First-principles data

| Formula | Symmetry | System | Functional | Remark | Result |
|---|---|---|---|---|---|
| Fe2CoNi3 | P2/m, no. 10 | - | DFT-LDA | - | mean atomic volume 10.3 Å^3/atom |
| Ag2SiS3 | P2_1/c, no. 14 | under biaxial strain of +1% in the (001) plane | SevenNet-0 (machine-learned potential) | - | mean atomic volume 22.7 Å^3/atom |
| Nb2PtAl3 | P6_3/mmc, no. 194 | - | HSE | doubtful: it includes the strain energy of another functional's geometry | E_f -0.82 eV atom⁻¹ |
| TaPd7 | Fm-3m | - | SevenNet-0 (machine-learned potential) | - | E_f -0.28 eV atom⁻¹ |
| YTaO4 | Cmc2_1, no. 36 | - | revTPSS | - | reciprocal of the direction-averaged inverse hole effective mass 2.064 m₀ |
| In2Al3NP4 | R3m, no. 160 | - | HSE | - | computed energy band gap 0.46 eV |
| FeTiO3 | Pnma, no. 62 | lattice fixed to that of CdTiO3 | GGA-PBEsol | - | magnetic moment per atom 0.80 μB/atom |
| CoPt2Cu3 | Pmmm, no. 47 | under biaxial strain of +1.5% in the (001) plane | DFT-LDA | - | average in-plane normal stress (+ tensile, − compressive) 5.295 GPa |
| GeSn8C | Cm | - | GAM | - | computed energy band gap 0.00 eV |
| HfVPb3S10 | P3m1, no. 156 | lattice fixed to that of HfVSn3S10 | DFT-LDA | - | magnetic moment per atom 0.07 μB/atom |
| MgSn3C | Pm-3m | - | WC | - | average DOS within approximately ±0.2 eV of the Fermi level 0.620 states/eV per atom |
| Sr2RuAlO6 | Fm-3m, no. 225 | - | HSE | not the ground state | E_f -2.45 eV atom⁻¹ |